Simulation summary

Within r2SCAN+D3(BJ), PbZn3Te4 [P3m1] (remark: doubtful: it includes the strain energy of another functional's geometry) is found to have a ΔEf of -0.41 eV atom⁻¹.